Simulation summary

magnesium oxide, pair made of a substitutional Sc impurity at the Mg site and a substitutional F impurity at the O site, charge-state-specific ground-state geometry by DFT-r2SCAN (remark: the pair may not be bound; not checked against measurements) -> transition level above valence band (+2/+1) 4.81 eV, pressure coefficient of the transition level's height above the valence band (+2/+1) -3 meV/GPa, pressure coefficient of the transition level's depth below the conduction band (+2/+1) 64 meV/GPa